Computed values

Q: What does r2SCAN ΔSCF give for a Zn atom (with a share of the trapped electrons; neighbours O at 1.97, 2.00 and 2.10 Å; nearest metal In at 2.54 Å; 1.42 Å from the defect) at an O vacancy (charge 0; the missing O was bonded to 2 In, 1 Ga and 1 Zn; nearest metals Zn at 1.4 Å, In at 1.8 Å, In at 2.3 Å, Ga at 2.7 Å and Ga at 3.8 Å) in amorphous multicomponent oxide with In, Ga and Zn cations in a mole ratio of 2:3:1 (remark: not checked against measurements; a learned potential made the glass)?
A: The core-level Zn 2p binding-energy shift (relative to its element's mean in the defect-free film) is 0.33 eV.

Q: What does HSE06 ΔSCF on r2SCAN geometries give for the nearest metal to an H on metal at interstitial H (charge -1) in amorphous In-Ga-Zn oxide (In:Ga:Zn = 2:1:3) (remark: not checked against measurements; a learned potential made the glass; without the cell's charged background, about 0.2 eV higher per unit of positive charge; some sites aren't minima in HSE06; some sites include a lasting rearrangement of the glass; most sites probably have a lower form)?
A: The core-level Zn 2p binding-energy shift (relative to its element's mean in the defect-free film, mean over 17 sites where that is Zn) is 0.10 eV, the core-level Zn 2p binding-energy shift (relative to its element's mean in the defect-free film, lowest of 17 sites where that is Zn) is -0.57 eV and the core-level Zn 2p binding-energy shift (relative to its element's mean in the defect-free film, highest of 17 sites where that is Zn) is 0.66 eV.

Task: estimate the r2SCAN ΔSCF result for a Zn atom (neighbours O at 1.87, 1.96, 1.99 and 1.99 Å; nearest metal Zn at 2.84 Å) in amorphous oxide of Ga and Zn in the atomic ratio 1:1 (melt-quench model no. 6, without defects) (remark: not checked against measurements; a learned potential made the glass).
Answer: core-level Zn 2p binding-energy shift (relative to its element's mean in the defect-free film) 0.17 eV

Q: What does HSE06 ΔSCF on r2SCAN geometries give for a Zn atom (neighbours O at 1.85, 1.86 and 1.92 Å; nearest metal Ga at 3.00 Å; 3.15 Å from the defect) at interstitial H (charge +1; as a hydroxyl; nearest metals Ga at 2.5 Å, In at 2.7 Å, In at 3.0 Å, Zn at 3.0 Å and Ga at 3.1 Å) in amorphous In-Ga-Zn oxide (In:Ga:Zn = 1:2:1) (remark: not checked against measurements; a learned potential made the glass; without the cell's charged background, about 0.2 eV higher per unit of positive charge)?
A: The core-level Zn 2p binding-energy shift (relative to its element's mean in the defect-free film) is 0.50 eV.

Q: What does r2SCAN ΔSCF give for substitutional oxygen on the phosphorus site paired with substitutional zinc on the gallium site in zinc-blende gallium(III) phosphide in F-43m (charge 0, atom: Zn with 3 P at 2.29 Å, part of the defect) (remark: such values missed their lab check, which had only other elements; one k-point can split like atoms by about 0.3 eV)?
A: The core-level Zn 2p binding-energy shift (relative to Zn on Ga's site at charge -1) is 0.92 eV, the initial-state part of the Zn 2p shift (relative to Zn on Ga's site at charge -1) is 0.71 eV and the final-state (screening) part of the Zn 2p shift (relative to Zn on Ga's site at charge -1) is 0.21 eV.

Q: What does r2SCAN ΔSCF on HSE06 geometries give for a Zn atom (bonded to 4 O at 1.95 to 2.17 Å; 4.5 Å from the defect's centre; 0.9 Å into the amorphous InGaZnO4 from the interface) at an O vacancy with 2 N in place of 2 O beside it (charge +5; spin moment 1 μB; 4.0 Å into the amorphous InGaZnO4 from the interface) in a stack of model 2 of the amorphous SiO2/amorphous InGaZnO4 heterostructure (remark: atoms' shifts narrowly missed their lab check; one small model of the interface; the mean of any spin-split line; includes a wider rearrangement of the stack; an unsure alignment; atoms move off their sites; the defect has rebonded away from its first site)?
A: The core-level Zn 2p binding-energy shift (relative to the same atom without the defect) is 1.33 eV.

Q: What does LAK ΔSCF on r2SCAN geometries give for a Zn atom (neighbours O at 1.86, 1.89 and 1.94 Å; nearest metal Zn at 3.04 Å; 2.13 Å from the defect) at an O vacancy (charge +2; the missing O was bonded to 1 In and 3 Zn; nearest metals Zn at 2.1 Å, Zn at 2.1 Å, In at 2.5 Å, Zn at 2.8 Å and In at 3.3 Å) in amorphous oxide of In and Zn in the atomic ratio 1:3 (remark: not checked against measurements; a learned potential made the glass; without the cell's charged background, about 0.2 eV higher per unit of positive charge)?
A: The core-level Zn 2p binding-energy shift (relative to its element's mean in the defect-free film) is 0.90 eV.

Task: estimate the LAK ΔSCF on r2SCAN geometries result for the nearest metal to an H on metal at an O vacancy holding one H (charge -1; with two electrons trapped on metals) in amorphous multicomponent oxide with In, Ga and Zn cations in a mole ratio of 1:1:4 (remark: not checked against measurements; a learned potential made the glass; without the cell's charged background, about 0.2 eV higher per unit of positive charge; most sites may ionize in a larger cell; some sites include a lasting rearrangement of the glass; most sites are probably less stable than at charge +1).
Answer: core-level Zn 2p binding-energy shift (relative to its element's mean in the defect-free film, mean over the 3 sites where it's bonded to 2 O and 1 H) 0.30 eV and core-level Zn 2p binding-energy shift (relative to its element's mean in the defect-free film, mean over the 12 sites where it's bonded to 3 O and 1 H) 0.07 eV

Task: estimate the r2SCAN ΔSCF result for a Zn atom (with a share of the trapped electrons; neighbours O at 1.97, 2.06 and 2.17 Å; nearest metal Zn at 2.51 Å; 3.75 Å from the defect) at interstitial H (charge -1; as a hydroxyl; nearest metals Zn at 2.3 Å, Zn at 2.3 Å, Zn at 2.6 Å, Zn at 2.7 Å and In at 2.8 Å) in amorphous multicomponent oxide with In, Ga and Zn cations in a mole ratio of 1:3:6 (remark: not checked against measurements; a learned potential made the glass; metals trap two of the electrons, and in HSE06 such forms are almost never as stable as charge +1; without the cell's charged background, about 0.2 eV higher per unit of positive charge).
Answer: core-level Zn 2p binding-energy shift (relative to its element's mean in the defect-free film) 0.31 eV

Task: estimate the LAK ΔSCF on r2SCAN geometries result for a Zn atom (neighbours O at 1.93, 1.98, 1.99 and 2.02 Å; nearest metal In at 2.93 Å) in amorphous multicomponent oxide with In, Ga and Zn cations in a mole ratio of 3:2:1 (melt-quench model no. 7, without defects) (remark: not checked against measurements; a learned potential made the glass).
Answer: core-level Zn 2p binding-energy shift (relative to its element's mean in the defect-free film) 0.24 eV

Q: What does HSE06 ΔSCF on r2SCAN geometries give for a Zn atom (neighbours O at 1.92, 1.97 and 2.07 Å; H at 1.61 Å; nearest metal Zn at 2.76 Å; 1.61 Å from the defect) at interstitial H (charge -1; as H on metal; nearest metals Zn at 1.6 Å, Zn at 1.7 Å, Zn at 2.7 Å, Zn at 2.9 Å and Zn at 3.0 Å) in amorphous oxide of Ga and Zn in the atomic ratio 1:5 (remark: not checked against measurements; a learned potential made the glass; usually not the lowest form at this charge; includes a lasting rearrangement of the glass; without the cell's charged background, about 0.2 eV higher per unit of positive charge)?
A: The core-level Zn 2p binding-energy shift (relative to its element's mean in the defect-free film) is 0.38 eV.

Task: estimate the HSE06 ΔSCF result for a Zn atom (bonded to 4 O at 1.90 to 2.12 Å; 2.1 Å from the defect's centre; 5.5 Å into the amorphous In3GaZn2O8 from the interface) at an O vacancy (charge +2; 4.0 Å into the amorphous In3GaZn2O8 from the interface) in a stack of a-HfO2-coated a-In3GaZn2O8 (remark: atoms' shifts narrowly missed their lab check; one small model of the interface; atoms move off their sites; the defect has rebonded away from its first site).
Answer: core-level Zn 2p binding-energy shift (relative to the same atom without the defect) 0.87 eV

Q: What does HSE06 ΔSCF on r2SCAN geometries give for a random atom in amorphous In-Ga-Zn oxide (In:Ga:Zn = 5:1:3) (defect-free) (remark: not checked against measurements; a learned potential made the glass)?
A: The core-level Zn 2p binding-energy shift (relative to its element's mean in the defect-free film, highest of 12 sites) is 0.58 eV, the scatter (1σ) of the core-level Zn 2p binding-energy shift (over 12 sites) is 0.26 eV, the core-level Zn 2p binding-energy shift (relative to its element's mean in the defect-free film, mean over the 9 sites where it's bonded to 4 O) is -0.05 eV and the core-level Zn 2p binding-energy shift (relative to its element's mean in the defect-free film, mean over the 3 sites where it's bonded to 5 O) is -0.12 eV.

Task: estimate the r2SCAN ΔSCF result for a Zn atom (with a share of the trapped electrons; neighbours O at 1.98, 2.02 and 2.10 Å; nearest metal Ga at 2.47 Å; 1.61 Å from the defect) at an O vacancy with one H 3.9 Å away (charge -1; as H on metal; the missing O was bonded to 1 Ga and 3 Zn; the metals nearest to the vacant site are Ga at 1.6 Å, Zn at 1.6 Å, Ga at 2.0 Å, Ga at 3.2 Å and Ga at 3.3 Å) in amorphous multicomponent oxide with In, Ga and Zn cations in a mole ratio of 1:3:2 (remark: not checked against measurements; a learned potential made the glass; it may ionize in a larger cell; metals trap two of the electrons, and in HSE06 such forms are almost never as stable as charge +1; without the cell's charged background, about 0.2 eV higher per unit of positive charge).
Answer: core-level Zn 2p binding-energy shift (relative to its element's mean in the defect-free film) -0.52 eV

Task: estimate the HSE06 ΔSCF on r2SCAN geometries result for a Zn atom (neighbours O at 1.92, 1.99 and 2.00 Å; H at 1.75 Å; nearest metal Zn at 3.02 Å; 1.75 Å from the defect) at an O vacancy holding two H (charge 0; as two H on metals; the missing O was bonded to 1 In and 3 Zn; nearest metals Zn at 1.9 Å, Zn at 2.0 Å, In at 2.1 Å, Zn at 2.7 Å and Zn at 2.9 Å) in amorphous oxide of In and Zn in the atomic ratio 1:2 (remark: not checked against measurements; a learned potential made the glass).
Answer: core-level Zn 2p binding-energy shift (relative to its element's mean in the defect-free film) 0.76 eV

Q: What does r2SCAN ΔSCF give for a Zn atom (neighbours O at 1.92, 1.94 and 2.02 Å; H at 1.62 Å; nearest metal Zn at 2.61 Å; 1.62 Å from the defect) at interstitial H (charge -1; as H on metal; nearest metals Zn at 1.6 Å, Zn at 1.7 Å, In at 2.9 Å, In at 3.3 Å and Zn at 3.6 Å) in amorphous oxide of In and Zn in the atomic ratio 2:1 (remark: not checked against measurements; a learned potential made the glass; usually not the lowest form at this charge; includes a lasting rearrangement of the glass; without the cell's charged background, about 0.2 eV higher per unit of positive charge)?
A: The core-level Zn 2p binding-energy shift (relative to its element's mean in the defect-free film) is 0.34 eV.

Task: estimate the r2SCAN ΔSCF result for a Zn atom (neighbours O at 1.91, 1.93, 1.95 and 2.05 Å; nearest metal Ga at 3.00 Å; 3.68 Å from the defect) at interstitial H (charge +1; as a hydroxyl; nearest metals Zn at 2.4 Å, Ga at 2.5 Å, In at 2.7 Å, In at 2.7 Å and In at 3.0 Å) in amorphous multicomponent oxide with In, Ga and Zn cations in a mole ratio of 5:1:6 (remark: not checked against measurements; a learned potential made the glass; includes a lasting rearrangement of the glass; without the cell's charged background, about 0.2 eV higher per unit of positive charge).
Answer: core-level Zn 2p binding-energy shift (relative to its element's mean in the defect-free film) -0.27 eV

Task: estimate the r2SCAN ΔSCF result for a Zn atom (neighbours O at 1.87, 1.94, 2.00 and 2.04 Å; nearest metal Ga at 3.04 Å) in amorphous oxide of Ga and Zn in the atomic ratio 2:1 (melt-quench model no. 6, without defects) (remark: not checked against measurements; a learned potential made the glass).
Answer: core-level Zn 2p binding-energy shift (relative to its element's mean in the defect-free film) -0.22 eV

Task: estimate the HSE06 ΔSCF on r2SCAN geometries result for Cl on Se's site next to a vacancy of Zn in zinc-blende ZnSe in F-43m (charge -1, atom: Zn with 3 Se at 2.43 to 2.44 Å and 1 Cl at 2.48 Å, 2.5 Å from the defect) (remark: such values missed their lab check, which had only other elements).
Answer: core-level Zn 2p binding-energy shift (relative to the perfect crystal) 0.08 eV

Task: estimate the LAK ΔSCF on r2SCAN geometries result for a Zn atom (neighbours O at 1.89, 1.95 and 1.95 Å; H at 1.61 Å; nearest metal In at 2.88 Å; 1.61 Å from the defect) at an O vacancy holding one H (charge -1; as H on metal; the missing O was bonded to 1 In, 1 Ga and 2 Zn; nearest metals In at 1.6 Å, Ga at 1.6 Å, Zn at 2.5 Å, Ga at 2.9 Å and Zn at 2.9 Å) in amorphous multicomponent oxide with In, Ga and Zn cations in a mole ratio of 1:1:2 (remark: not checked against measurements; a learned potential made the glass; metals trap two of the electrons, and in HSE06 such forms are almost never as stable as charge +1; without the cell's charged background, about 0.2 eV higher per unit of positive charge).
Answer: core-level Zn 2p binding-energy shift (relative to its element's mean in the defect-free film) -0.61 eV

Task: estimate the r2SCAN ΔSCF on HSE06 geometries result for a Zn atom (bonded to 3 O at 1.88 Å; 2.6 Å from the defect's centre; 2.7 Å into the amorphous InGaZn4O7 from the interface) at an O vacancy (charge +2; 1.4 Å into the amorphous InGaZn4O7 from the interface) in a stack of a-Al2O3-coated a-InGaZn4O7 (remark: atoms' shifts narrowly missed their lab check; one small model of the interface).
Answer: core-level Zn 2p binding-energy shift (relative to the mean line inside the amorphous InGaZn4O7 without the defect) 1.07 eV

Q: What does LAK ΔSCF on r2SCAN geometries give for a Zn atom (neighbours O at 1.94, 1.98, 2.04 and 2.18 Å; nearest metal In at 3.04 Å; 2.11 Å from the defect) at an O vacancy (charge +2; the missing O was bonded to 2 In, 1 Ga and 1 Zn; nearest metals Ga at 1.6 Å, Zn at 2.1 Å, In at 2.6 Å, In at 2.8 Å and Zn at 3.4 Å) in amorphous multicomponent oxide with In, Ga and Zn cations in a mole ratio of 2:1:2 (remark: not checked against measurements; a learned potential made the glass; without the cell's charged background, about 0.2 eV higher per unit of positive charge)?
A: The core-level Zn 2p binding-energy shift (relative to its element's mean in the defect-free film) is 0.40 eV.

Q: What does HSE06 ΔSCF on r2SCAN geometries give for a Zn atom (with a share of the trapped electrons; neighbours O at 2.02, 2.07 and 2.17 Å; nearest metal Zn at 2.40 Å; 3.74 Å from the defect) at interstitial H (charge -1; as a hydroxyl; nearest metals Ga at 2.4 Å, Ga at 2.5 Å, Zn at 2.8 Å, Ga at 2.8 Å and Zn at 3.3 Å) in amorphous oxide of Ga and Zn in the atomic ratio 1:2 (remark: not checked against measurements; a learned potential made the glass; it may ionize in a larger cell; metals trap two of the electrons, and in HSE06 such forms are almost never as stable as charge +1; includes a lasting rearrangement of the glass; without the cell's charged background, about 0.2 eV higher per unit of positive charge)?
A: The core-level Zn 2p binding-energy shift (relative to its element's mean in the defect-free film) is -0.63 eV.

Q: What does HSE06 ΔSCF on r2SCAN geometries give for a Zn atom (neighbours O at 1.91, 2.23 and 2.26 Å; H at 1.73 Å; nearest metal Ga at 2.91 Å; 1.73 Å from the defect) at an O vacancy holding two H (charge 0; as two H on metals; the missing O was bonded to 1 In, 1 Ga and 1 Zn; nearest metals Zn at 2.1 Å, Ga at 2.2 Å, In at 2.6 Å, Ga at 2.8 Å and Zn at 3.1 Å) in amorphous multicomponent oxide with In, Ga and Zn cations in a mole ratio of 1:4:1 (remark: not checked against measurements; a learned potential made the glass)?
A: The core-level Zn 2p binding-energy shift (relative to its element's mean in the defect-free film) is 0.52 eV.

Q: What does r2SCAN ΔSCF give for a Zn atom (neighbours O at 1.89, 2.00 and 2.07 Å; H at 1.56 Å; nearest metal Zn at 2.71 Å; 1.56 Å from the defect) at an O vacancy holding one H (charge -1; as H on metal; the missing O was bonded to 2 In and 1 Zn; nearest metals In at 1.8 Å, In at 1.9 Å, Zn at 2.2 Å, Ga at 3.3 Å and Zn at 3.5 Å) in InGaZnO4 quenched into the amorphous state at 3 K ps⁻¹ (remark: not checked against measurements; a learned potential made the glass; it may ionize in a larger cell; metals trap two of the electrons, and in HSE06 such forms are almost never as stable as charge +1; without the cell's charged background, about 0.2 eV higher per unit of positive charge)?
A: The core-level Zn 2p binding-energy shift (relative to its element's mean in the defect-free film) is 0.09 eV.

Q: What does HSE06 ΔSCF give for a Zn atom (bonded to 4 O at 1.94 to 2.04 Å; 3.0 Å from the defect's centre; 6.7 Å into the amorphous InGaZnO4 from the other interface) at an O vacancy with added 2 H (charge +4; 6.3 Å into the amorphous InGaZnO4 from the interface) in a stack of amorphous Al2O3 on amorphous InGaZnO4 (remark: atoms' shifts narrowly missed their lab check; one small model of the interface; includes a wider rearrangement of the stack; an unsure alignment; the passivant doesn't stay bonded at the defect)?
A: The core-level Zn 2p binding-energy shift (relative to the same atom without the defect) is 0.84 eV.

Task: estimate the r2SCAN ΔSCF result for a Zn atom (neighbours O at 1.87, 1.92, 1.99 and 2.43 Å; nearest metal Zn at 2.60 Å; 2.4 Å from the defect) at interstitial H (charge +1; as a hydroxyl; nearest metals Zn at 2.4 Å, Zn at 2.4 Å, Zn at 2.5 Å, In at 2.7 Å and Zn at 2.7 Å) in amorphous oxide of In and Zn in the atomic ratio 1:5 (remark: not checked against measurements; a learned potential made the glass; without the cell's charged background, about 0.2 eV higher per unit of positive charge).
Answer: core-level Zn 2p binding-energy shift (relative to its element's mean in the defect-free film) 0.35 eV

Q: What does HSE06 ΔSCF on r2SCAN geometries give for a Zn atom (with a share of the trapped electrons; neighbours O at 1.95, 1.98 and 2.06 Å; nearest metal In at 2.75 Å; 2.77 Å from the defect) at interstitial H (charge -1; as a hydroxyl; nearest metals Zn at 2.4 Å, Zn at 2.5 Å, Zn at 2.8 Å, Zn at 2.8 Å and Zn at 2.8 Å) in amorphous oxide of In and Zn in the atomic ratio 1:1 (remark: not checked against measurements; a learned potential made the glass; it may ionize in a larger cell; metals trap two of the electrons, and in HSE06 such forms are almost never as stable as charge +1; without the cell's charged background, about 0.2 eV higher per unit of positive charge)?
A: The core-level Zn 2p binding-energy shift (relative to its element's mean in the defect-free film) is -0.24 eV.

Q: What does LAK ΔSCF on r2SCAN geometries give for a Zn atom (neighbours O at 1.95, 2.05, 2.05 and 2.19 Å; H at 1.89 Å; nearest metal In at 3.06 Å; 1.89 Å from the defect) at an O vacancy holding one H (charge +1; as H on metal; the missing O was bonded to 3 In and 1 Zn; nearest metals In at 1.8 Å, In at 2.0 Å, Zn at 2.2 Å, In at 2.4 Å and In at 3.4 Å) in amorphous oxide of In and Zn in the atomic ratio 5:1 (remark: not checked against measurements; a learned potential made the glass; includes a lasting rearrangement of the glass; without the cell's charged background, about 0.2 eV higher per unit of positive charge)?
A: The core-level Zn 2p binding-energy shift (relative to its element's mean in the defect-free film) is 0.53 eV.

Task: estimate the r2SCAN ΔSCF result for a Zn atom (with a share of the trapped electrons; neighbours O at 1.98 and 1.99 Å; nearest metal In at 2.55 Å; 5.41 Å from the defect) at interstitial H (charge -1; as a hydroxyl; nearest metals Ga at 2.5 Å, In at 2.7 Å, Ga at 2.7 Å, In at 2.9 Å and Ga at 3.1 Å) in amorphous multicomponent oxide with In, Ga and Zn cations in a mole ratio of 3:1:1 (remark: not checked against measurements; a learned potential made the glass; it may ionize in a larger cell; metals trap two of the electrons, and in HSE06 such forms are almost never as stable as charge +1; includes a lasting rearrangement of the glass; without the cell's charged background, about 0.2 eV higher per unit of positive charge).
Answer: core-level Zn 2p binding-energy shift (relative to its element's mean in the defect-free film) 0.27 eV

Q: What does r2SCAN ΔSCF give for a Zn atom (neighbours O at 1.97, 2.09, 2.12 and 2.21 Å; H at 1.64 Å; nearest metal In at 2.79 Å; 1.64 Å from the defect) at interstitial H (charge -1; as H on metal; nearest metals Zn at 1.6 Å, In at 1.9 Å, Ga at 2.8 Å, In at 2.9 Å and Ga at 3.0 Å) in amorphous multicomponent oxide with In, Ga and Zn cations in a mole ratio of 4:1:1 (remark: not checked against measurements; a learned potential made the glass; usually not the lowest form at this charge; includes a lasting rearrangement of the glass; without the cell's charged background, about 0.2 eV higher per unit of positive charge)?
A: The core-level Zn 2p binding-energy shift (relative to its element's mean in the defect-free film) is 0.28 eV.

Task: estimate the HSE06 ΔSCF result for a Zn atom (bonded to 3 O at 1.99 to 2.12 Å and 1 Zn at 2.48 Å; 2.0 Å from the defect's centre; 7.3 Å into the amorphous In3GaZn2O8 from the other interface) at an O vacancy (charge 0; 6.8 Å into the amorphous In3GaZn2O8 from the interface) in a stack of a-Al2O3-coated a-In3GaZn2O8 (remark: atoms' shifts narrowly missed their lab check; one small model of the interface; includes a wider rearrangement of the stack; atoms move off their sites).
Answer: core-level Zn 2p binding-energy shift (relative to the mean line inside the amorphous In3GaZn2O8 without the defect) -0.35 eV